{"formula": "La2Ga2AlAs5 (lanthanum gallium aluminum arsenide)", "sg": "I-4m2", "xc": "DFT (PBEsol)", "E_f [eV per atom]": -0.43}
{"formula": "Ni2Si3 (nickel silicide)", "sg": "P6_3/mmc", "xc": "r2SCAN meta-GGA", "E_f [eV per atom]": -0.38}
{"formula": "Sr2GeO4", "sg": "I4/mmm", "xc": "SevenNet-0 (machine-learned potential)", "E_f [eV per atom]": -2.46}
{"formula": "Hf-Ti-Au-Cu compound HfTiAuCu", "sg": "P4mm", "xc": "optB88-vdW", "remark": "doubtful: it includes the strain energy of another functional's geometry", "E_f [eV per atom]": -0.36}